Simulation summary

| Formula | Case | Functional | Remark | Result |
|---|---|---|---|---|
| HfO2:(La,Nb) in the polar Pca2₁ phase, on 6.25% and 6.25% of cation sites respectively | one Hf28La2Nb2O64 quasi-random supercell as a single-domain (001) film, equibiaxial strain of +2%, Voigt axes set with 1 on the long axis and 3 on the polarization vector counted from the fluorite structure | DFT-PBEsol | not checked against measurements | stiffness matrix element C11 195 GPa; stiffness matrix element C22 340 GPa; stiffness matrix element C33 330 GPa; stiffness matrix element C23 104 GPa; stiffness matrix element C13 56 GPa; stiffness matrix element C12 58 GPa |
| GaN (wurtzite), Y content 16.7% of cation sites | (0001) film, εxx = εyy = -3%, single SQS cell (Ga40Y8N48), single ferroelectric domain | DFT (LDA) | not checked against measurements | stiffness matrix element C11 317 GPa; stiffness matrix element C12 165 GPa; stiffness matrix element C13 131 GPa; stiffness matrix element C33 346 GPa; stiffness matrix element C44 61 GPa |
| polar orthorhombic ZrO2 whose cation sites are 12.5% Al and 6.25% Si, with 3.12% of the O sites vacant to compensate | no applied stress, random alloy modelled by one Zr26Al4Si2O62 SQS, single-domain, axis convention: 1 the longest axis, 3 parallel to P on the fluorite-referenced branch | DFT (r2SCAN) | not checked against measurements; the polar phase is strongly distorted | stiffness matrix element C11 209 GPa; stiffness matrix element C22 317 GPa; stiffness matrix element C33 312 GPa; stiffness matrix element C23 118 GPa; stiffness matrix element C13 67 GPa; stiffness matrix element C12 95 GPa |
| Ca and Ti co-doped wurtzite AlN (16.7% and 16.7% of cation sites, respectively) | (0001) film, εxx = εyy = +2%, single SQS cell (Al32Ca8Ti8N48), single ferroelectric domain | DFT (r2SCAN) | not checked against measurements | stiffness matrix element C11 266 GPa; stiffness matrix element C12 114 GPa; stiffness matrix element C13 106 GPa; stiffness matrix element C33 206 GPa; stiffness matrix element C44 95 GPa |
| Ga0.75Sc0.25N (wurtzite), Lu content 16.7% of cation sites | σ = 0, monodomain, single SQS configuration, Ga28Sc12Lu8N48 | hybrid DFT (HSE06) | not checked against measurements | stiffness matrix element C11 263 GPa; stiffness matrix element C12 136 GPa; stiffness matrix element C13 122 GPa; stiffness matrix element C33 189 GPa; stiffness matrix element C44 78 GPa |
| AlN (wurtzite), Y content 33.3% of cation sites | (0001) film, εxx = εyy = -2%, single SQS cell (Al32Y16N48), single ferroelectric domain | DFT (LDA) | not checked against measurements | stiffness matrix element C11 257 GPa; stiffness matrix element C12 143 GPa; stiffness matrix element C13 137 GPa; stiffness matrix element C33 249 GPa; stiffness matrix element C44 58 GPa |
| Al0.83Sc0.17N (wurtzite), Gd content 16.7% of cation sites | σ = 0, monodomain, single SQS configuration, Al32Sc8Gd8N48 | DFT-PBEsol | not checked against measurements | stiffness matrix element C11 257 GPa; stiffness matrix element C12 137 GPa; stiffness matrix element C13 122 GPa; stiffness matrix element C33 210 GPa; stiffness matrix element C44 79 GPa |
| w-GaN with 6.25% Hf and 2.08% compensating vacancies on the cation sublattice | σ = 0, monodomain, single SQS configuration, Ga44Hf3N48 | r²SCAN+rVV10 | not checked against measurements | stiffness matrix element C11 331 GPa; stiffness matrix element C12 135 GPa; stiffness matrix element C13 100 GPa; stiffness matrix element C33 351 GPa; stiffness matrix element C44 88 GPa |
| polar orthorhombic (Pca21) Hf0.5Zr0.5O2 with Sc on 6.25% of the cation sites, compensating vacancies on 1.56% of the O sites and uncompensated vacancies on 3.12% of the O sites | stress-free, one quasi-random Hf15Zr15Sc2O61 cell, single domain, axis 1 the long one and 3 along the polarization as counted from fluorite | hybrid DFT (HSE06) | not checked against measurements | stiffness matrix element C11 342 GPa; stiffness matrix element C22 386 GPa; stiffness matrix element C33 383 GPa; stiffness matrix element C23 127 GPa; stiffness matrix element C13 102 GPa; stiffness matrix element C12 134 GPa |
| Pca2₁ ZrO2 with 6.25% Gd on cation sites, compensated by vacancies on 1.56% of O sites | no applied stress, random alloy modelled by one Zr30Gd2O63 SQS, single-domain, axis convention: 1 the longest axis, 3 parallel to P on the fluorite-referenced branch | DFT (LDA) | not checked against measurements | stiffness matrix element C11 362 GPa; stiffness matrix element C22 388 GPa; stiffness matrix element C33 387 GPa; stiffness matrix element C23 142 GPa; stiffness matrix element C13 133 GPa; stiffness matrix element C12 165 GPa |
| polar orthorhombic Hf0.5Zr0.5O2 whose cation sites are 3.12% Al and 3.12% Sc, with 1.56% of the O sites vacant to compensate | no applied stress, random alloy modelled by one Hf15Zr15AlScO63 SQS, single-domain, axis convention: 1 the longest axis, 3 parallel to P on the fluorite-referenced branch | DFT (LDA) | not checked against measurements | stiffness matrix element C11 376 GPa; stiffness matrix element C22 393 GPa; stiffness matrix element C33 390 GPa; stiffness matrix element C23 134 GPa; stiffness matrix element C13 121 GPa; stiffness matrix element C12 153 GPa |
| Zn and Zr co-doped wurtzite AlN (8.33% and 8.33% of cation sites, respectively) | (0001) film, εxx = εyy = 0%, single SQS cell (Al40Zn4Zr4N48), single ferroelectric domain | DFT-PBEsol | not checked against measurements | stiffness matrix element C11 335 GPa; stiffness matrix element C12 140 GPa; stiffness matrix element C13 115 GPa; stiffness matrix element C33 296 GPa; stiffness matrix element C44 96 GPa |
| ZnO (wurtzite), Ca content 8.33% of cation sites | (0001) film, εxx = εyy = 0%, single SQS cell (Zn44Ca4O48), single ferroelectric domain | r²SCAN+rVV10 | not checked against measurements | stiffness matrix element C11 198 GPa; stiffness matrix element C12 129 GPa; stiffness matrix element C13 115 GPa; stiffness matrix element C33 185 GPa; stiffness matrix element C44 35 GPa |
| w-Zn0.67Mg0.33O with 8.33% Y and 4.17% compensating vacancies on the cation sublattice | σ = 0, monodomain, single SQS configuration, Zn26Mg16Y4O48 | r²SCAN+rVV10 | not checked against measurements | stiffness matrix element C11 185 GPa; stiffness matrix element C12 111 GPa; stiffness matrix element C13 102 GPa; stiffness matrix element C33 163 GPa; stiffness matrix element C44 40 GPa |
| Ga and Y co-doped wurtzite AlN (8.33% and 8.33% of cation sites, respectively) | σ = 0, monodomain, single SQS configuration, Al40Ga4Y4N48 | hybrid DFT (HSE06) | not checked against measurements | stiffness matrix element C11 353 GPa; stiffness matrix element C12 140 GPa; stiffness matrix element C13 115 GPa; stiffness matrix element C33 331 GPa; stiffness matrix element C44 103 GPa |
| BeO (wurtzite), Zn content 33.3% of cation sites | σ = 0, monodomain, single SQS configuration, Be32Zn16O48 | r²SCAN+rVV10 | not checked against measurements | stiffness matrix element C11 328 GPa; stiffness matrix element C12 133 GPa; stiffness matrix element C13 114 GPa; stiffness matrix element C33 352 GPa; stiffness matrix element C44 88 GPa |
| AlN (wurtzite), Sc content 50% of cation sites | (0001) film, εxx = εyy = +2%, single SQS cell (Al24Sc24N48), single ferroelectric domain | DFT (r2SCAN) | not checked against measurements | stiffness matrix element C11 276 GPa; stiffness matrix element C12 159 GPa; stiffness matrix element C13 134 GPa; stiffness matrix element C33 111 GPa; stiffness matrix element C44 132 GPa |
| wurtzite AlN with Si on 6.25% of the cation sites and compensating vacancies on 2.08% of the cation sites | (0001) film at 0% biaxial strain, one quasi-random Al44Si3N48 cell, single domain | DFT (r2SCAN) | not checked against measurements | stiffness matrix element C11 396 GPa; stiffness matrix element C12 133 GPa; stiffness matrix element C13 102 GPa; stiffness matrix element C33 374 GPa; stiffness matrix element C44 120 GPa |
| wurtzite ZnO with Ca on 25% of the cation sites | (0001) film at -1% biaxial strain, one quasi-random Zn36Ca12O48 cell, single domain | DFT-PBEsol | not checked against measurements | stiffness matrix element C11 167 GPa; stiffness matrix element C12 110 GPa; stiffness matrix element C13 100 GPa; stiffness matrix element C33 150 GPa; stiffness matrix element C44 30 GPa |
| Pca2₁ ZrO2 with 6.25% Al on cation sites, compensated by vacancies on 1.56% of O sites | one Zr30Al2O63 quasi-random supercell as a single-domain (111) film, equibiaxial strain of 0%, Voigt axes set with 1 on the long axis and 3 on the polarization vector counted from the fluorite structure | DFT (r2SCAN) | not checked against measurements | stiffness matrix element C11 296 GPa; stiffness matrix element C22 379 GPa; stiffness matrix element C33 389 GPa; stiffness matrix element C23 132 GPa; stiffness matrix element C13 94 GPa; stiffness matrix element C12 118 GPa |
| polar orthorhombic (Pca21) HfO2 with In on 6.25% of the cation sites and compensating vacancies on 1.56% of the O sites | (111) film at +2% biaxial strain, one quasi-random Hf30In2O63 cell, single domain, axis 1 the long one and 3 along the polarization as counted from fluorite | DFT (r2SCAN) | not checked against measurements | stiffness matrix element C11 266 GPa; stiffness matrix element C22 375 GPa; stiffness matrix element C33 380 GPa; stiffness matrix element C23 113 GPa; stiffness matrix element C13 68 GPa; stiffness matrix element C12 95 GPa |
| wurtzite AlN with Be on 25% of the cation sites and Ti on 25% of the cation sites | stress-free, one quasi-random Al24Be12Ti12N48 cell, single domain | DFT-PBEsol | not checked against measurements; linear only in small strains | stiffness matrix element C11 308 GPa; stiffness matrix element C12 145 GPa; stiffness matrix element C13 128 GPa; stiffness matrix element C33 186 GPa; stiffness matrix element C44 107 GPa |
| polar orthorhombic (Pca21) Hf0.5Zr0.5O2 with Al on 6.25% of the cation sites, compensating vacancies on 1.56% of the O sites and uncompensated vacancies on 1.56% of the O sites | stress-free, one quasi-random Hf15Zr15Al2O62 cell, single domain, axis 1 the long one and 3 along the polarization as counted from fluorite | hybrid DFT (HSE06) | not checked against measurements | stiffness matrix element C11 317 GPa; stiffness matrix element C22 391 GPa; stiffness matrix element C33 393 GPa; stiffness matrix element C23 130 GPa; stiffness matrix element C13 91 GPa; stiffness matrix element C12 123 GPa |
| Sr and Si co-doped wurtzite AlN (12.5% and 12.5% of cation sites, respectively) | σ = 0, monodomain, single SQS configuration, Al36Sr6Si6N48 | r²SCAN+rVV10 | not checked against measurements | stiffness matrix element C11 306 GPa; stiffness matrix element C12 131 GPa; stiffness matrix element C13 101 GPa; stiffness matrix element C33 324 GPa; stiffness matrix element C44 91 GPa |
| Mg and Si co-doped wurtzite AlN (16.7% and 16.7% of cation sites, respectively) | (0001) film, εxx = εyy = +1%, single SQS cell (Al32Mg8Si8N48), single ferroelectric domain | DFT (r2SCAN) | not checked against measurements | stiffness matrix element C11 355 GPa; stiffness matrix element C12 116 GPa; stiffness matrix element C13 101 GPa; stiffness matrix element C33 321 GPa; stiffness matrix element C44 117 GPa |
| oxygen-deficient ferroelectric o-phase Hf0.5Zr0.5O2 (Pca2_1), uncompensated, O-site vacancy fraction 3.12% | no applied stress, random alloy modelled by one Hf16Zr16O62 SQS, single-domain, axis convention: 1 the longest axis, 3 parallel to P on the fluorite-referenced branch | r²SCAN+rVV10 | not checked against measurements | stiffness matrix element C11 388 GPa; stiffness matrix element C22 386 GPa; stiffness matrix element C33 353 GPa; stiffness matrix element C23 122 GPa; stiffness matrix element C13 114 GPa; stiffness matrix element C12 155 GPa |
| w-Zn0.67Mg0.33O with 2.08% Ce and 2.08% compensating vacancies on the cation sublattice | σ = 0, monodomain, single SQS configuration, Zn30Mg16CeO48 | DFT (LDA) | not checked against measurements | stiffness matrix element C11 189 GPa; stiffness matrix element C12 111 GPa; stiffness matrix element C13 99 GPa; stiffness matrix element C33 193 GPa; stiffness matrix element C44 37 GPa |
| polar orthorhombic ZrO2 whose cation sites are 6.25% Y and 6.25% Gd, with 3.12% of the O sites vacant to compensate | no applied stress, random alloy modelled by one Zr28Y2Gd2O62 SQS, single-domain, axis convention: 1 the longest axis, 3 parallel to P on the fluorite-referenced branch | r²SCAN+rVV10 | not checked against measurements; a more distorted form of the stress-free polar phase is lower | stiffness matrix element C11 334 GPa; stiffness matrix element C22 363 GPa; stiffness matrix element C33 376 GPa; stiffness matrix element C23 134 GPa; stiffness matrix element C13 119 GPa; stiffness matrix element C12 143 GPa |
| wurtzite-type AlN with B substituting 16.7% of the cations in c-axis-oriented columns | monodomain state, Al40B8N48 cell at its equilibrium lattice parameters | hybrid DFT (HSE06) | not checked against measurements | stiffness matrix element C11 444 GPa; stiffness matrix element C12 153 GPa; stiffness matrix element C13 125 GPa; stiffness matrix element C33 389 GPa; stiffness matrix element C44 141 GPa |
| Sc-doped wurtzite GaN with Sc on 41.7% of cation sites, filling adjacent (0001) planes one after another | monodomain state, Ga28Sc20N48 cell at its equilibrium lattice parameters | r²SCAN+rVV10 | not checked against measurements | stiffness matrix element C11 279 GPa; stiffness matrix element C12 124 GPa; stiffness matrix element C13 119 GPa; stiffness matrix element C33 265 GPa; stiffness matrix element C44 60 GPa |
| polar orthorhombic ZrO2 (space group 29) with a cation-site Ti fraction of 6.25% | one Zr30Ti2O64 quasi-random supercell as a single-domain (111) film, equibiaxial strain of -1%, Voigt axes set with 1 on the long axis and 3 on the polarization vector counted from the fluorite structure | DFT (r2SCAN) | not checked against measurements | stiffness matrix element C11 336 GPa; stiffness matrix element C22 378 GPa; stiffness matrix element C33 370 GPa; stiffness matrix element C23 118 GPa; stiffness matrix element C13 90 GPa; stiffness matrix element C12 125 GPa |
| ZnO (wurtzite), Be content 25% of cation sites | (0001) film, εxx = εyy = -2%, single SQS cell (Zn36Be12O48), single ferroelectric domain | r²SCAN+rVV10 | not checked against measurements; linear only in small strains | stiffness matrix element C11 256 GPa; stiffness matrix element C12 146 GPa; stiffness matrix element C13 121 GPa; stiffness matrix element C33 275 GPa; stiffness matrix element C44 47 GPa |